DFT results

Calculations on TlBa2OsO6 (space group C2/m) with DFT-r2SCAN yield a nearest neighbours (Os–O) of 1.86 Å, a nearest neighbours (Ba–O) of 2.63 Å and a nearest neighbours (Tl–O) of 2.63 Å.

Calculations on Ga₁₀PtY₂ (space group No. 139) with DFT-r2SCAN yield a nearest neighbours (Ga–Ga) of 2.38 Å, a nearest neighbours (Pt–Ga) of 2.55 Å and a nearest neighbours (Y–Ga) of 3.16 Å.

Calculations on Ga₂V₅Si (space group No. 140) with DFT-r2SCAN yield a nearest neighbours (Ga–Ga) of 2.43 Å, a nearest neighbours (V–Ga) of 2.48 Å, a nearest neighbours (V–V) of 2.48 Å and a nearest neighbours (V–Si) of 2.57 Å.

Calculations on La3Ni3Ge2 (space group Cmcm) with DFT-r2SCAN yield a nearest neighbours (Ni–Ge) of 2.37 Å, a nearest neighbours (Ni–Ni) of 2.43 Å and a nearest neighbours (La–Ni) of 2.96 Å.

Calculations on Al₃Cu₂Ce (space group No. 191) with DFT-r2SCAN yield a nearest neighbours (Cu–Al) of 2.57 Å and a nearest neighbours (Ce–Cu) of 3.12 Å.

With r2SCAN+rVV10, we obtain for CuAgBaSe₂ (space group No. 67) a nearest neighbours (Cu–Se) of 2.28 Å, a nearest neighbours (Ag–Se) of 2.76 Å and a nearest neighbours (Ba–Se) of 3.32 Å.

With r2SCAN+rVV10, we obtain for C₁₃H₁₈N₄S (space group No. 2) a nearest neighbours (C–H) of 1.09 Å, a nearest neighbours (N–N) of 1.27 Å, a nearest neighbours (C–N) of 1.36 Å, a nearest neighbours (C–C) of 1.39 Å and a nearest neighbours (C–S) of 1.66 Å.

Calculations on CoAgRbBr₄ (space group No. 11) with r2SCAN+U+rVV10 yield a nearest neighbours (Co–Br) of 2.39 Å, a nearest neighbours (Ag–Br) of 2.66 Å and a nearest neighbours (Rb–Br) of 3.38 Å.